r²SCAN predicts that intermetallic WCu5 (Amm2) ((100) biaxial strain, ε = -1.5%) has a calculated energy gap of 0.0 eV.
DD-r2SCANH predicts that C10H10O4S2 (P-1) (under 6 GPa) has a calculated energy gap of 4.6 eV.
HSE predicts that orthorhombic ZnGeN2 (Pna21) (+2% uniaxial strain along [001]) has a calculated energy gap of 3.1 eV. As measured, ZnGeN2 (Pna21) has a band gap of 3.4 eV (vapor-liquid-solid grown, photoluminescence).
PBEsol+DMFT gives intermetallic MnCo7 (Fm-3m) ((110) biaxial strain, ε = -1%) a calculated energy gap of 0.0 eV.
HSE predicts that ordered Ca2IrPtAl0.5Ga0.5 (C2) has a calculated energy gap of 0.0 eV.
HSE predicts that MgMnMo2O8 (magnesium manganese molybdenum oxide) (P2) has a calculated energy gap of 2.5 eV.
PBE0 gives ordered Ba0.5Sr0.5TlI3 (R3) (uniaxially strained by +4.5% along [0001], zero transverse strain) a calculated energy gap of 4.9 eV.
r2SCAN+rVV10 predicts that Cd4RbP2Sb (R-3m) (remark: doubtful: the gap is so narrow that the bands may be crossed or inverted) has a calculated energy gap of 0.0 eV.
GGA-PBEsol gives HfTi2Ga4 (Immm) (at 16 GPa) a calculated energy gap of 0.0 eV.
r²SCAN predicts that CdAu2GeS4 (Amm2) has a calculated energy gap of 0.0 eV.
HISS predicts that BeSe (beryllium selenide) (P63/mmc) (under 4 GPa) has a calculated energy gap of 1.3 eV. When BeSe (adamantine, F-43m) at ambient pressure is measured, the band gap is 4.3 eV (300 K).
PBEsol+DMFT predicts that ZrAl3-type Pd3Mn ((001) biaxial strain, ε = -4.5%) has a calculated energy gap of 0.0 eV.